{"formula": "triclinic Sn(IO3)4", "sg": "No. 2", "xc": "r2SCAN+rVV10", "bulk over shear modulus": 2.12, "longitudinal sound speed [km/s]": 3.63, "transverse sound speed [km/s]": 1.96, "mean sound speed [km/s]": 2.18, "Debye temperature [K]": 261, "minimum lattice thermal conductivity [W/(m K)]": 0.68}
{"formula": "Sc8Se", "sg": "P-62m", "xc": "r²SCAN", "remark": "metallic, and in good metals electrons carry most of the heat", "bulk over shear modulus": 1.48, "longitudinal sound speed [km/s]": 5.81, "transverse sound speed [km/s]": 3.46, "mean sound speed [km/s]": 3.83, "Debye temperature [K]": 399, "minimum lattice thermal conductivity [W/(m K)]": 0.87}
{"formula": "K2Sc2As2O", "sg": "I4/mmm", "xc": "r²SCAN", "bulk over shear modulus": 1.45, "longitudinal sound speed [km/s]": 4.93, "transverse sound speed [km/s]": 2.95, "mean sound speed [km/s]": 3.27, "Debye temperature [K]": 342, "minimum lattice thermal conductivity [W/(m K)]": 0.75}
{"formula": "monoclinic C14H11KO4", "sg": "No. 15", "xc": "r2SCAN+rVV10", "bulk over shear modulus": 2.30, "longitudinal sound speed [km/s]": 3.82, "transverse sound speed [km/s]": 2.00, "mean sound speed [km/s]": 2.24, "Debye temperature [K]": 311, "minimum lattice thermal conductivity [W/(m K)]": 0.95}
{"formula": "orthorhombic KFe2Se3", "sg": "No. 63", "xc": "r²SCAN", "bulk over shear modulus": 1.96, "longitudinal sound speed [km/s]": 2.80, "transverse sound speed [km/s]": 1.54, "mean sound speed [km/s]": 1.72, "Debye temperature [K]": 173, "minimum lattice thermal conductivity [W/(m K)]": 0.37}
{"formula": "rhombohedral Nb2V3W", "sg": "No. 166", "xc": "r²SCAN", "remark": "metallic, and in good metals electrons carry most of the heat", "bulk over shear modulus": 2.83, "longitudinal sound speed [km/s]": 5.86, "transverse sound speed [km/s]": 2.87, "mean sound speed [km/s]": 3.22, "Debye temperature [K]": 384, "minimum lattice thermal conductivity [W/(m K)]": 1.0}
{"formula": "triclinic NiP2TeO8", "sg": "No. 2", "xc": "r2SCAN+U", "bulk over shear modulus": 0.95, "longitudinal sound speed [km/s]": 3.65, "transverse sound speed [km/s]": 2.42, "mean sound speed [km/s]": 2.64, "Debye temperature [K]": 332, "minimum lattice thermal conductivity [W/(m K)]": 0.84}
{"formula": "monoclinic Ba2CuGaS4", "sg": "No. 11", "xc": "r²SCAN", "bulk over shear modulus": 1.92, "longitudinal sound speed [km/s]": 4.53, "transverse sound speed [km/s]": 2.51, "mean sound speed [km/s]": 2.80, "Debye temperature [K]": 287, "minimum lattice thermal conductivity [W/(m K)]": 0.63}